Simulation summary

We ran r2SCAN on r2SCAN+rVV10 geometries on a slab model of the monoclinic HfO2 (001) surface (P21/c, free-standing, 6 cation layers) (2×1 cell, bare, doped with 2 Y for Hf and 1 O vacancy per 53 Å² cell, dopants in the second cation layer) (remark: not checked against measurements; includes a move of the O vacancy to the surface) and found that its solution energy (taking up bixbyite Y2O3 and giving off monoclinic HfO2) is 0.404 eV per Y and its change on doping in the vacuum-level step (face near the dopants minus far face) is -1.13 eV.